Calculated properties

| compound | system | theory | remark | result |
|---|---|---|---|---|
| TiN(111), with a full layer of O in the places of the next N, and H on one O in three | C atom (in C4HF5, which has no bond to the surface; bonded to 2 F and C; one of 2 alike) of reacted hexafluorobutadiene (split into C4HF5 (with H from the slab, with no bond to the surface) and HF (with H from the slab, with no bond to the surface)), coverage 1.08 per nm² | PBEsol ΔSCF on r2SCAN+rVV10 geometries | its lab check passed, but had no case like this; an idealized termination; other products may be lower; a charge-transfer final state, so the main line may lie higher | carbon 1s electron binding energy below the Fermi level after calibration against a single experimental peak 288.49 eV |
| uncovered (111) face of iridium | C atom (bonded to O and 2 C, and to Ir of the surface; C-O 1.41 Å, C-C 1.44 to 1.50 Å, C-surface Ir 2.17 Å) of intact adsorbed acetylacetone (enol), 0.98 nm⁻² coverage | RPBE ΔSCF on r2SCAN+rVV10 geometries | its lab check passed, but had no case like this | carbon 1s electron binding energy below the Fermi level after calibration against a single experimental peak 285.76 eV |
| pristine AlN(101̄0) | C atom (in C2H6N; bonded to 3 H and N; C-N 1.44 Å) of the adsorbed product of the step Hf(NMe2)4 → Hf(NMe2)3* + NMe2*, 1.08 nm⁻² coverage | PBEsol ΔSCF on r2SCAN+rVV10 geometries | its lab check passed, but had no case like this; the product may have lower forms | binding energy Eb of the carbon 1s level with respect to the vacuum level of the surface without adsorbates (calibrated to one measured line) 290.40 eV |
| monoclinic ZrO₂(1̄11) hydroxylated to 4.5 bridged OH groups/nm² | C atom (in C9H17N2Zr; bonded to H, 2 C and Zr; one of 5 alike) of the adsorbed product of the step O-H* + ZrCp(NMe2)3 → O-Zr(C5H5)(NMe2)2* + HNMe2, 0.75 nm⁻² coverage | PBEsol ΔSCF on r2SCAN+rVV10 geometries | its lab check passed, but had no case like this; the product may have lower forms | binding energy Eb of the carbon 1s level with respect to the vacuum level of the surface without adsorbates (calibrated to one measured line) 289.28 eV |